Simulation summary

Pt2Mo (space group #227) | MS2 (remark: doubtful) | density of states within about 0.2 eV of the Fermi energy: 0.445 states/eV per atom
Cu2BaGeS4 (space group #152), ε_biax = -0.8% in the (0001) plane | PBEsol (remark: without LO-TO splitting) | highest phonon wavenumber at q = 0 (without LO–TO splitting): 389 1/cm
TaMgN2 (space group #166) | PBEsol | average volume per atom: 10 A^3/atom
HfZnO3 (space group #148) | PBEsol | calculated band gap: 3.9 eV
CsRbH2Te2 (space group Pm), on the lattice of CsRbH2Se2 | r2SCAN | average distance from each atom to its closest neighbor: 2.167 Å | avg. 1NN shell distance (Te site): 1.667 Å
Ta3ZrN4 (space group P-6m2), on the lattice of Ta3NbN4 | r2SCAN | density of states within about 0.2 eV of the Fermi energy: 0.244 states/eV per atom
Ba2LaNbO6 (space group C2/m), +1% uniaxial strain along [010] | r2SCAN | calculated lowest direct bandgap: 3.696 eV
Al5CuW4 (space group #123) | PBEsol | average volume per atom: 15 A^3/atom
AlCuPt2 (space group #123) | PBEsol | ρ_ph(300 K) in the ab plane: 12.37 micro-ohm cm | phonon-limited resistivity along the c axis at room temperature: 9.761 micro-ohm cm | λ_e-ph: 0.161 | 300 K electron mean free path: 19.60 nm
cubic NbN | r2SCAN | density of states within about 0.4 eV of the Fermi energy: 0.443 states/eV per atom | maximum zone-centre vibrational frequency of the computational cell: 448.2 1/cm
SnCdCu2SeTe3 (space group #8), ε_[010] = +1.5%, uniaxial | HSE06 | average volume per atom: 29 A^3/atom
Ni2NbSi2 (space group #127) | PBEsol | resistivity ρ at 300 K: 32 micro-ohm cm
Mg5Se2Te3 (space group #119) | HISS | calculated lowest direct bandgap: 3.458 eV | Hill shear modulus: 15.21 GPa | polycrystalline Young's modulus (Hill): 40.81 GPa | c11: 68.51 GPa | c12: 25.06 GPa | c13: 37.06 GPa
RuW4 (space group #139) | r2SCAN | density of states within about 0.2 eV of the Fermi energy: 1.094 states/eV per atom | Drude plasma energy ħω_p averaged over directions: 5.918 eV | basal-plane Drude plasma energy ħω_p: 6.026 eV | Drude plasma frequency for light polarized along c: 5.696 eV | direction-averaged ρλ: 6.656 10⁻¹⁶ Ω m² | ρλ figure of merit for basal-plane transport: 6.472 10⁻¹⁶ Ω m²
Al2Te2ClBr (space group #8) | PBEsol+D3(BJ)-ATM | softest optical mode frequency at q = 0 (negative if unstable): 35.47 1/cm
L21 Fe2VSi, P = 7.5 GPa | PET-OMat-S (machine-learned potential) | softest optical mode frequency at q = 0 (negative if unstable): 248.4 1/cm
Sc2S (space group #164) | WC | average volume per atom: 20 A^3/atom
Ta2NbRh (space group P4/mmm) | r2SCAN | ρ: 13.83 g cm⁻³ | average distance from each atom to its closest neighbor: 2.792 Å | unit-cell edge length a: 4.516 Å | lattice constant c: 3.283 Å | average nearest-neighbor distance at the 8-coordinate Rh site: 2.792 Å
VNO5 (space group P4/nmm) | rVV10 | average volume per atom: 10 A^3/atom
Bi2CaBaO4I2 (space group #38) | HSE06 (remark: doubtful: two programs disagree under PBEsol) | mean nearest-neighbour (NN) distance of barium for a coordination number of 4: 2.637 Å
SnGeAs2 (space group #122) | LDA | density of states within about 0.2 eV of the Fermi energy: 0.341 states/eV per atom
MoZn2Al (space group P4/mmm) | r2SCAN+SOC | formation energy from the elements: -0.1 eV atom⁻¹
CrRbS2 (space group #160), ε_biax = +2% in the (10-10) plane | HSE06 | lattice constant c: 22.76 Å | ρ: 3.760 g cm⁻³ | average distance from each atom to its closest neighbor: 2.660 Å | minimum first-shell coordination distance d_min of S: 2.453 Å | longest S bond length in the first coordination shell: 2.484 Å | (10-10) out-of-plane strain: -1.055 %
Ti2TaSiC4 (space group #156), ε_[0001] = -2.4%, uniaxial | PBEsol | softest optical mode frequency at q = 0 (negative if unstable): 80.30 1/cm
Co2Sn3 (space group P-3m1) | SevenNet-l3i5 (machine-learned potential) | softest optical mode frequency at q = 0 (negative if unstable): 54.25 1/cm
Pt3Ta2 (space group #139) | r2SCAN (remark: without LO-TO splitting) | highest phonon wavenumber at q = 0 (without LO–TO splitting): 188 1/cm
Zn5HgSe2Te4 (space group #156) | LDA (remark: doubtful: the gap is so narrow that the bands may be inverted) | hole effective mass m_h* harmonically averaged over directions: 0.130 m_0
ZnCu2SiS4 (space group #7), ε_biax = +2.4% in the (100) plane | r2SCAN+D3(BJ) | strain energy: 8.586 meV per atom | direction-averaged in-plane stress σ_ip (positive for tension): 3.184 GPa
FeScO3 (space group #167) | vdW-DF-cx (remark: doubtful) | average volume per atom: 9 A^3/atom
NiPS (space group #156) | rVV10 | density of states within about 0.2 eV of the Fermi energy: 0.402 states/eV per atom | Fermi velocity averaged over the Fermi surface: 5.805 10⁵ m/s
NiV4 (space group #12), same cell size and shape as V4Rh | PBEsol | softest optical mode frequency at q = 0 (negative if unstable): 128.6 1/cm
InSn3O (space group #221), ε_biax = +2% in the (001) plane | LDA | density of states within about 0.2 eV of the Fermi energy: 0.395 states/eV per atom | strain energy: 6.450 meV per atom | direction-averaged in-plane stress σ_ip (positive for tension): 2.370 GPa